DFT results

TiBa$_2$S$_3$Se(010) (No. 71) (7.3-Å-thick slab) was studied in GGA-PBEsol, where its surface energy equals 0.50 J/m2. Within r²SCAN, a Si-for-As substitution in In$_4$NPAs$_2$ (No. 111) (1 of 8 replaced) is found to have a lattice constant a of 5.748 Å, a lattice constant c of 5.821 Å, a mean distance from the doped site to its 4 nearest neighbours of 2.575 Å and a change in volume per atom of -0.122 %.